## ZrTi2N3 (space group P-3m1), at 2.5 GPa
DFT (PBEsol) results
lowest optical phonon frequency at Γ (imaginary shown as negative): 174.9 cm-1

## CaLa2Hf (space group P-3m1)
optB88-vdW results
lowest optical phonon frequency at Γ (imaginary shown as negative): 21.48 cm-1

## Ca<sub>3</sub>O<sub>2</sub>Se (space group I4/mmm, No. 139)
DFT (PBEsol) results
lowest optical phonon frequency at Γ (imaginary shown as negative): -119.5 cm-1

## SrAuSi<sub>3</sub> (space group I4mm, No. 107)
PET-OMAD-S (machine-learned potential) results
lowest optical phonon frequency at Γ (imaginary shown as negative): 99.48 cm-1

## NiHg<sub>4</sub> (space group Im-3m, No. 229), at 3 GPa
r2SCAN meta-GGA results
lowest optical phonon frequency at Γ (imaginary shown as negative): 32.97 cm-1

## 1T-HfSe<sub>2</sub> (space group P-3m1, No. 164), +3.6% [11-20]/[0001] shear strain
optB88-vdW results
lowest optical phonon frequency at Γ (imaginary shown as negative): 88.98 cm-1

## cubic perovskite BaMoO<sub>3</sub> (space group Pm-3m, No. 221), at 6 GPa
DFT (PBE) results
lowest optical phonon frequency at Γ (imaginary shown as negative): 150.4 cm-1

## TiVSiGe (space group Pm)
DFT (PBEsol) results
lowest optical phonon frequency at Γ (imaginary shown as negative): 70.87 cm-1

## SnSi3 (space group P-3m1)
GFN1-xTB (tight binding) results
lowest optical phonon frequency at Γ (imaginary shown as negative): 34.89 cm-1

## Mn<sub>2</sub>PtPdNi<sub>4</sub> (space group Pmmm, No. 47)
MACE-MPA-0 (machine-learned potential) results
lowest optical phonon frequency at Γ (imaginary shown as negative): 103.5 cm-1

## MoSi2-type Au<sub>2</sub>Al, uniaxial strain ε = -1% along [001]
DFT (PBEsol) results
lowest optical phonon frequency at Γ (imaginary shown as negative): 94.25 cm-1

## AuAg<sub>2</sub>Sn (space group Fm-3m, No. 225), same cell size and shape as LiAg<sub>2</sub>Sn
PET-MAD-S 1.6 (machine-learned potential) results
lowest optical phonon frequency at Γ (imaginary shown as negative): 89.21 cm-1